{"formula": "ordered Hf₀.₅Ti₀.₅Ni", "sg": "No. 11", "xc": "r2SCAN+rVV10", "heat of formation [eV per atom]": -0.45}
{"formula": "La₃Bi₂S (112̄0) surface", "sg": "No. 164", "case": "6.7 Å slab", "xc": "r2SCAN+SOC", "remark": "doubtful: it includes the strain energy of another functional's geometry", "surface energy per unit area [J m⁻²]": 0.91}
{"formula": "SrMgNiGa", "sg": "No. 160", "xc": "MS0", "near-Fermi-level density of states (DOS, window half-width ≈ 0.4 eV) [states/eV per atom]": 0.596}
{"formula": "CuInHfO₄", "sg": "No. 26", "case": "neutral Vac_Hf center, 28-atom supercell", "xc": "r2SCAN-L", "near-Fermi-level density of states (DOS, window half-width ≈ 0.4 eV) [states/eV per atom]": 0.319}